monoclinic HfO2, point defect As_O, O_3c site, defect charge +1, As relaxed to an interstitial-like position next to the vacated site; HSE06 hybrid DFT; minimum arsenic–oxygen separation within the combined coordination environment of As and its starting site: 1.97 Å; radial force constant for the shortest As–O contact (counting O atoms neighbouring As or its unrelaxed site): 7.4 eV/Å²; interatomic distance from As to its 2nd nearest O among the neighbours of As and of its original site: 2.49 Å; As–O stretching force constant for the 2nd nearest O atom among the neighbors of As and of its initial site: 0.7 eV/Å²; minimum arsenic–hafnium separation within the combined coordination environment of As and its starting site: 2.50 Å; radial force constant for the shortest As–Hf contact (counting Hf atoms neighbouring As or its unrelaxed site): 12.0 eV/Å²